First-principles data

ordered EuSe₀.₅Te₀.₅ (space group Pmmn) by PBEsol → net magnetization 3.5 μB per atom
In3GaAl2N6 (space group P3m1) by r2SCAN+D3(BJ)-ATM (remark: doubtful) → orientationally averaged electronic relative permittivity ε_r,∞ 6.061, direction-averaged n(0) 2.462
BaScCuTe₃ (space group Cmcm) by LDA → calculated band gap E_g 0.0 eV
NaPS₂ (space group R3m) by HSE06 → calculated direct band gap 1.819 eV
Sr₂ZnIn₃ (space group Cm) by PBEsol (remark: without LO-TO splitting) → maximum zone-center phonon frequency (no LO-TO splitting) 155 1/cm
ordered Sn₀.₂₅Si₀.₇₅O₂ (space group Immm) by PET-OMat-S (machine-learned potential) → volume 9 A^3/atom
MgNb2S6 (space group C2/m) by PBEsol (remark: without LO-TO splitting) → maximum zone-center phonon frequency (no LO-TO splitting) 491 1/cm
Al4AsBi3 (space group R3m) by SevenNet-l3i5 (machine-learned potential) → VRH shear modulus G 11.81 GPa, VRH-averaged elastic modulus E 32.31 GPa, C11 51.84 GPa, C12 29.79 GPa, C13 34.54 GPa, C33 73.01 GPa
PtRhAl₂ (space group I-4m2), on the lattice of PtNiAl2 by MS-PBEl → DOS near E_F (about ±0.2 eV) 0.422 states/eV per atom, mean Fermi velocity ⟨v_F⟩ 5.775 10⁵ m/s
RuO₂ (space group P4₂/mnm), +3.38% shear strain between [100] and [001] by PBEsol → DOS near E_F (about ±0.2 eV) 0.584 states/eV per atom, Drude ħω_p (rms average over x, y and z) 3.676 eV, product of resistivity and electron mean free path, averaged over directions 11.55 10⁻¹⁶ Ω m², strain energy 4.214 meV/atom, shear stress component 3.901 GPa [measured: unstrained RuO2 (P42/mnm): plasma energy = 5.22 eV (Drude term of Drude-Lorentz fit, bulk)]
MgAg₂SnTe₄ (space group P-42m) by SevenNet-l3i5 (machine-learned potential) → heat of formation -0.3 eV atom⁻¹
ordered Au₂AgZn₀.₅Cd₀.₅ (space group I4/mmm), +2% uniaxial strain along [110] by PET-MAD-S 1.6 (machine-learned potential) → volume 18 A^3/atom